DFT-HSE06 run on Al7BN8 in #8, Na incorporated on the Al sublattice (NaAl), chemically ordered alloy, 4b site, 4 N neighbors, mean bond length 1.90 Å (remark: this charge state isn't settled) finished: d_NN(Na–N) at q = -2 = 2.13 Å, off-center displacement of Na (charge state -2) = 0.10 Å
DD-RSH-CAM run on GaAl7N8 in Cm, Na on Al's site, an ordered alloy, on the 2a site with 4 N neighbours at a mean 1.90 Å finished: d_NN(Na–N) at q = 0 = 2.16 Å, off-center displacement of Na (charge state 0) = 0.06 Å